First-principles data

1. alpha-cristobalite SiO2 (101) surface carrying 4.9 × 10¹⁴ single silanols/cm², band of the Si-O stretch of OH bonded to Mo and Si (mixed with the bend of OH bonded to Si; motion of the slab's own bonds; 2 modes per cell) at the reacting site after the step Mo(CO)6 → Mo(CO)5* + CO, slab model with a cell area of 1.6 nm²: PBEsol (remark: such values missed their lab check in r2SCAN+rVV10; the product may have lower forms) harmonic wavenumber (intensity-weighted mean) 870 cm-1